DFT results

HSE06 run on Zn3AsBr2Cl [Pm] (remark: doubtful: it includes the strain energy of another functional's geometry) finished: E_mix (ref. Zn3AsCl3 and Zn3AsBr3, both Pm) = -4.808 meV per atom